formula & system & functional & remark & dissociation energy at 0 K [eV] \\
\hline
gas-phase reaction AlFBr⁻ → AlBr + F⁻ & - & ωB97M-V//ωB97X-D3(BJ) & not checked against measurements & 3.51 \\
the gas-phase dissociation ReH⁺ → Re⁺ + H & - & ωB97M-V//ωB97X-D3(BJ) & not checked against measurements & 2.45 \\
the gas-phase dissociation Ni(C2Me2)(CO)3⁺ → Ni(C2Me2)(CO)2⁺ + CO & C2Me2: 2-butyne & ωB97M-V//ωB97X-D3(BJ) & not checked against measurements; far from the other functionals; the double hybrid and the other functionals disagree & 0.66 \\
gas-phase bond cleavage in HCOOH⁺ yielding neutral H and a rearranged isomer of O$_{2}$CH⁺ & parent molecule: formic acid & ωB97M-V//ωB97X-D3(BJ) & not checked against measurements & 1.06 \\
the gas-phase dissociation Hf(O)H2⁺ (rearranged) → HfH2 + O⁺ & - & ωB97M-V//ωB97X-D3(BJ) & not checked against measurements; spin-contaminated & 14.24 \\
anion dissociation (ReS$_{2}$⁻ → ReS⁻ + S, gas phase) & - & ωB97M-V//ωB97X-D3(BJ) & not checked against measurements & 5.50 \\
gas-phase AsH$_{3}$ elimination from ZnCl$_{2}$(AsH$_{3}$)⁻ yielding ZnCl$_{2}$⁻ & - & ωB97M-V//ωB97X-D3(BJ) & not checked against measurements & 0.11 \\
the gas-phase dissociation MoCl(NCMe)⁻ → Mo(NCMe)⁻ + Cl & NCMe: acetonitrile & ωB97M-V//ωB97X-D3(BJ) & not checked against measurements; spin-contaminated; a ground state's spin is unsure & 4.66 \\
the gas-phase dissociation Ir(EtCp)(C2H4)2⁺ → Ir(EtCp)(C2H4)⁺ + C2H4 & - & ωB97M-V//ωB97X-D3(BJ) & not checked against measurements & 1.90 \\
gas-phase dissociation Ta(SH)3⁻ (rearranged) → Ta(SH)2⁻ + SH & - & ωB97M-V//ωB97X-D3(BJ) & not checked against measurements; a ground state's spin is unsure & 5.79 \\
gas-phase dissociation SnCl2(OtBu)⁻ → SnCl(OtBu) + Cl⁻ & - & ωB97M-V//ωB97X-D3(BJ) & not checked against measurements & 2.04 \\
removal of one neutral chlorine atom from AlCl₂(PH₃)⁺ in vacuum to leave AlCl(PH₃)⁺ & - & ωB97M-V//ωB97X-D3(BJ) & not checked against measurements & 4.77 \\